Calculated properties

Task: estimate the ωB97M-V/SMD//B3LYP-D4 with 12 explicit outer waters plus a DLPNO-CCSD(T) correction found without them result for the aqueous equilibrium [Al(C4H5O6)(H2O)4]²⁺ ⇌ [Al(C4H4O6)(H2O)4]⁺ + H⁺ (ligand, in any protonation state: L-tartrate) (remark: the same calculation in ωB97M-V/SMD missed its lab check; the method's mean absolute error on like measurements is 1.9 log units).
Answer: pKa value at 25 °C 0.2